First-principles data

amorphous InGaZnO4 (cooled at 3 K/ps), Ga atom (bonded to 5 O; 3.98 Å from the defect) at interstitial H (charge -1; as H on metal; nearest metals In at 1.8 Å, Ga at 1.9 Å, Ga at 2.5 Å, Ga at 2.8 Å and In at 3.8 Å) by r²SCAN (remark: such values missed their lab check; a learned potential made the glass; usually not the lowest form at this charge; includes a lasting rearrangement of the glass) => quadrupole coupling C_Q of ⁷¹Ga -21.0 MHz, field-gradient asymmetry η 0.67
polar orthorhombic (Pca21) Hf0.5Zr0.5O2 with Sn on 12.5% of the cation sites, stress-free, one quasi-random Hf14Zr14Sn4O64 cell, lowest unconstrained path found for polarization reversal in 32 formula units by r²SCAN+rVV10 (remark: the saddle is unconfirmed) => volume per cation site (at the transition state) 35.53 Å³, calculated band gap (at the transition state) 4.73 eV
N absorbed interstitially just under the (110) surface of Mo, nitrogen overlayer of 5.3 atoms/nm² (3 per cell), most loosely bound atom at its most stable interstitial site 2.15–4.3 Å deep, others left adsorbed by rev-vdW-DF2 (remark: this method missed its lab check on pure metals) => energy relative to N on the surface 1.53 eV
Cl-covered Si(001)-2×1 with rebonded SB steps, reaction SiH3(g) + Cl* → SiH3Cl(g) (abstraction by a radical) at a surface Si atom that is rebonded to a step, 4.73 nm² cell by r²SCAN+rVV10 (remark: this method missed its lab check on barriers; a barrierless path may exist) => transition-state energy (relative to the separated reactants) -0.57 eV, reverse barrier (from the adsorbed products) 0.29 eV, overall barrier (largest rise from any state to a later one, desorption included) 0.37 eV